Crystal & Space group & Case & Method & Remark & Result \\
\hline
monoclinic GeSb2SeTe3 & #8 & In on the Ge site (next to 3 Te), 1 in 6 & rVV10 & - & lattice constant a 7.434 Å; lattice constant b 4.309 Å; lattice constant c 27.61 Å; mean distance from the doped site to its 3 nearest neighbours 2.988 Å; change in volume per atom 0.476 % \\
trigonal ScCuSe2 & #156 & (11-20)-oriented surface, 7.8 Å film & MACE-MPA-0 (machine-learned potential) & - & surface energy 0.5 J/m2 \\
Hf6Si2P & P-62m & - & GGA-PBEsol & - & lowest optical phonon at the zone centre (negative if imaginary) 104.3 cm⁻¹ \\
orthorhombic MnSbS2Cl & #62 & (010)-oriented surface, 3.8 Å film & sX-LDA & not the ground state & calculated band gap 2.8 eV \\
rhombohedral ordered ScSe0.2S0.8 & #166 & Cl on the Se site, 1 in 4 & r2SCAN+SOC & doubtful: it includes the strain energy of another functional's geometry & substitution energy 0.8 eV \\
monoclinic Sr2Ca2SiGe3N4 & #6 & - & HSEsol & - & density of states within about 0.4 eV of the Fermi level 0.157 states/eV per atom \\
trigonal HfTa3Mn8 & #156 & - & GGA-PBEsol & - & formation energy -0.3 eV/atom \\
RuFeRhGa & F-43m & Mn substituting for Ru, 1 in 8 & GGA-PBEsol & - & density of states within about 0.4 eV of the Fermi level 0.713 states/eV per atom; spin polarisation near the Fermi level 27.11 %; net spin moment of the cell 33.93 μB; largest spin moment on one atom 3.064 μB \\
Y3Ag2Al7 & R-3m & Zr substituting for Y (20-fold site), 16.7% Zr & GGA-PBEsol & - & density of states within about 0.4 eV of the Fermi level 0.364 states/eV per atom \\
orthorhombic Pd7SiAl8 & #65 & middle pair & r²SCAN & - & density of states within about 0.4 eV of the Fermi level 0.252 states/eV per atom \\
IrPdCuGa & F-43m & (110) surface, 8.4 Å film & r²SCAN & - & density of states within about 0.2 eV of the Fermi level 0.525 states/eV per atom \\
trigonal ZnS (zinc monosulfide) & #156 & Bi on the S site (site 7 of 8), 1 in 24 & HSE & - & calculated gap between filled and empty levels 0.000 eV \\